[r²SCAN+U] Cs2NiO3 [No. 63]: maximum local magnetic moment = 1.86 μB, spontaneous magnetization = 0.00 T, energy gain of the FM state over the most stable alternative spin configuration = -246.4 meV per magnetic atom
[r2SCAN meta-GGA] RbAg3S2 [No. 12]: calculated density = 5.64 g/cm³, energy above the lowest-energy combination of other phases = 8 meV atom⁻¹, cohesive energy (E_coh) = 3.04 eV atom⁻¹
[r²SCAN+rVV10] potassium silver nitrate (KAg(NO3)2) [No. 148]: heat of formation = -0.69 eV atom⁻¹
[r2SCAN meta-GGA] BeAl3SiN5 [No. 1]: magnetization M = 0.00 μ_B/atom
[r²SCAN+rVV10] CrBrCl [No. 31]: volume per atom = 24.2 A^3/atom
[r²SCAN+U] Y2Mo2O5 [No. 84]: maximum local magnetic moment = 1.85 μB, spontaneous magnetization = 0.00 T, energy gain of the FM state over the most stable alternative spin configuration = -504 meV per magnetic atom
[LAK] Li4MgP2 [No. 160]: calculated density = 1.79 g/cm³, energy above the lowest-energy combination of other phases = 32 meV atom⁻¹
[DFT (PBE)] BaNiO2 [No. 63]: calculated bandgap = 0.43 eV
[r2SCAN meta-GGA] Ca2Pt2Sn [No. 15]: volume per atom = 22.6 A^3/atom
[r2SCAN meta-GGA] YRhPb [No. 189]: heat of formation = -0.75 eV atom⁻¹
[r2SCAN meta-GGA] Cs2CaBr4 [No. 139]: r2SCAN-calculated ε_inf = 2.70
[DFT (PBE)] corundum-type indium(III) sulfide: calculated density = 4.72 g/cm³, energy above the lowest-energy combination of other phases = 30 meV atom⁻¹, cohesive energy (E_coh) = 3.29 eV atom⁻¹; vs lab value: In2S3 (I41/amd): cohesive energy = 3.45 eV per atom (heats of formation); In2S3 (β, I41/amd): density = 4.61 g/cm³